DFT results

Pb4SnSe2Te3 [R3m], under biaxial strain of -3% in the (0001) plane by PBEsol -> volume 30 A^3/atom
TaNiAs [P63/mmc] by PBEsol -> volume 14 A^3/atom
BeZn3Se4 [Pm], under biaxial strain of +2.4% in the (010) plane by LDA -> theoretical energy band gap 1.2 eV
ordered Zr4Al0.5In0.5 [P4/m] by LDA -> E_f -0.2 eV/atom
Ba3Al2MoO9 [P-3m1], at a pressure of 2 GPa by B3LYP+SOC -> lowest Γ-point phonon frequency excluding acoustic modes (imaginary reported as negative) -66.57 cm^-1
Cs2LiScCl6 [Fm-3m] by PBEsol (remark: without LO-TO splitting) -> highest Γ-point phonon frequency 299 cm^-1
Cs2BaSrF6 [Fm-3m] by PBEsol -> theoretical energy band gap 5.7 eV
NaLi2Sb [Amm2] by PBEsol (remark: doubtful) -> hole effective mass (harmonic mean over directions) 0.459 m0
stannite-type Cu2CdSiTe4 by evGW@r2SCAN -> theoretical direct gap E_g,dir 1.038 eV
ZnAt2 [P-3m1] by LDA -> volume 32 A^3/atom
Ag4Al [Immm], at 10 GPa by EAM (force field) -> lowest Γ-point phonon frequency excluding acoustic modes (imaginary reported as negative) 68.59 cm^-1
CrGe2 [Fmmm] by PBEsol (remark: doubtful: it relaxed to a cell whose proportions differ from the given one's by over 8%) -> volume 13 A^3/atom
Y2CN2O2 [P-3m1], +3% biaxial strain in the (0001) plane, other dimensions held by DD-RSH-CAM -> theoretical direct gap E_g,dir 6.024 eV
RbCl2 [C2/m] by BEEF-vdW -> E_f -1.5 eV/atom
In2Ga2BAs5 [I-4m2], +4.5% uniaxial strain along [110] by r2SCAN -> lattice parameter a 4.031 Å, cell length c 28.79 Å, ρ 5.367 g/cm3, mean nearest-neighbour distance 2.434 Å, minimum first-shell coordination distance d_min of In 2.601 Å, longest center-to-vertex distance in the In coordination polyhedron 2.610 Å
Na2LiNb3O6 [Cm] by r2SCAN+D3(BJ)-ATM -> hole effective mass (harmonic mean over directions) 0.725 m0